Calculated properties

According to HSE06, Cu₃IrMg₂ in R3̄m has a formation energy of -0.2 eV atom⁻¹.

At the MACE-MPA-0+D3(BJ) (machine-learned potential) level, ThLiNSe in R3̄m shows a formation energy of -1.8 eV atom⁻¹.

At the r²SCAN level, GaZn₂Ni₆Hf₃ in Immm shows a formation energy of -0.5 eV atom⁻¹.

At the optB86b-vdW level, NiCuV in P6̄m2 shows a formation energy of 0.0 eV atom⁻¹.

According to rev-vdW-DF2, Al₂Ag₃La in P6/mmm has a formation energy of -0.3 eV atom⁻¹.

According to PBEsol, ZrHf₅C₂ in C2/m has a formation energy of -0.4 eV atom⁻¹.

According to PET-OMat-S (machine-learned potential), A15 AuZr₃ has a formation energy of -0.4 eV atom⁻¹.

At the HSE06 level, Nb3CoAl3Ge2 in P-62m shows a formation energy of -0.4 eV atom⁻¹.

According to LDA, V₂LaSi₂C in P4/mmm has a formation energy of -0.7 eV atom⁻¹.

At the BEEF-vdW level, Pt₂RbCsFr₂H₄ in Amm2 shows a formation energy of -0.3 eV atom⁻¹.

According to r2SCAN+SOC, Mo₂Ge in P4/nmm has a formation energy of 0.0 eV atom⁻¹.

At the rVV10 level, PbCl₄ in I4̄2m shows a formation energy of -0.8 eV atom⁻¹.

At the r²SCAN level, InAg₈Au₂Sb in C2/m shows a formation energy of 0.0 eV atom⁻¹.

According to r2SCAN+D3(BJ), GaVO4 in C2/m has a formation energy of -2.3 eV atom⁻¹.

At the PET-OMat-S (machine-learned potential) level, AlGa₄InNP₅ in Cm shows a formation energy of -0.4 eV atom⁻¹.

According to r2SCAN+rVV10, Ni₆Rh₃ScY₂ in C2/m has a formation energy of -0.4 eV atom⁻¹.

According to MACE-MPA-0 (machine-learned potential), Al₂Os₂LaB in P4/mmm has a formation energy of -0.5 eV atom⁻¹.

According to HSE06, Cd₅S₂Se₂Te in R3m has a formation energy of -0.6 eV atom⁻¹.

According to RPA@r2SCAN, B11 AuTi has a formation energy of -0.4 eV atom⁻¹.

According to optB86b-vdW, Pt₃AlLa₄Ge₄ in C2 (remark: doubtful: it includes the strain energy of another functional's geometry) has a formation energy of -1.0 eV atom⁻¹.

According to TM, RbKNb2O6 in I4mm has a formation energy of -2.6 eV atom⁻¹.

According to PBEsol, PbMgCs₂S₄ in I4̄2m has a formation energy of -0.9 eV atom⁻¹.

At the r2SCAN+D4 level, Hg5Se2Te3 in I-4m2 (remark: doubtful: it includes the strain energy of another functional's geometry) shows a formation energy of -0.2 eV atom⁻¹.

At the mBEEF level, Mo₄Ta₃ in R3̄m (remark: doubtful: it includes the strain energy of another functional's geometry) shows a formation energy of -0.2 eV atom⁻¹.